Simulation summary

Q: What does r2SCAN+D3(BJ) give for Cs4Sr4P2BiAs (No. 107)?
A: The electron effective mass is 0.25 m₀.